tetragonal AgBrS4 (I41/a) by PBEsol -> formation energy 0.25 eV per atom